DFT results

Crystal  Symmetry  Case  Method  Remark  ΔEf [eV]
TiRh2Si  I4/mmm, tetragonal  V_Ti× defect, 32 atoms per supercell, pure elements as reference  r²SCAN+rVV10  -  2.58
Pd7Ag  Fm-3m, cubic  He_i× defect, 32-atom simulation cell, Pd-rich chemical potentials  DFT (PBEsol)  -  3.75
PbFe2HfO6  Amm2, orthorhombic  V_O× defect (next to 2 Fe and 1 Hf), 30 atoms per supercell, pure elements as reference  r2SCAN meta-GGA  not the ground state; doubtful: it includes the strain energy of another functional's geometry  4.60
ZrCo5  F-43m, cubic  Co_Zr× defect, 24-atom simulation cell, Co-rich chemical potentials  DFT-LDA  doubtful: it includes the strain energy of another functional's geometry  2.53
Al2C  P63/mmc, hexagonal  V_C× defect, 54-atom simulation cell, C-rich chemical potentials  MACE-MPA-0 (machine-learned potential)  -  1.36
Co2AgCu  I4/mmm, tetragonal  V_Co× defect, 36 atoms per supercell, pure elements as reference  r²SCAN+rVV10  -  1.22
BaZrSiO5  C2/c  neutral O vacancy (site 2 of 3), 32-atom cell, from the pure elements  SevenNet-0 (machine-learned potential)  -  6.31
Ba2Pd4GaSb3  P-4m2, tetragonal  V_Ba× defect, 30 atoms per supercell, pure elements as reference  DFT (PBEsol)  -  3.80
RuRhAl2  Fm-3m, cubic  Al_Rh× defect, 32 atoms per supercell, pure elements as reference  AM05  doubtful: it includes the strain energy of another functional's geometry  1.40
Y8Sn5Bi  I-4, tetragonal  Y_Sn× defect (site 2 of 2), 28 atoms per supercell, pure elements as reference  r2SCAN meta-GGA  -  4.09
IrRhIn2  P4/mmm, tetragonal  V_Rh× defect, 32 atoms per supercell, pure elements as reference  HSE06 hybrid DFT  doubtful: it includes the strain energy of another functional's geometry  0.80
CaTlTeI  R3m, rhombohedral  I_i× defect, 28 atoms per supercell, pure elements as reference  SevenNet-l3i5 (machine-learned potential)  doubtful: it includes the strain energy of another functional's geometry  0.67
GeSi13  Imm2, orthorhombic  V_Si× defect (site 5 of 7), 70-atom simulation cell, Ge-rich chemical potentials  DFT-LDA  doubtful: it includes the strain energy of another functional's geometry  3.39
PdTa2Te6  C2/m, monoclinic  V_Te× defect (site 1 of 3), 27 atoms per supercell, pure elements as reference  r²SCAN+rVV10  -  2.73
Cu2HgI4  P-42m, tetragonal  H_i× defect, 28 atoms per supercell, pure elements as reference  HSE06 hybrid DFT  doubtful: it includes the strain energy of another functional's geometry  1.50
NbPdGe  P-62m  neutral Ge-on-Pd antisite, 27-atom cell, from the pure elements  TM  doubtful: it includes the strain energy of another functional's geometry  1.34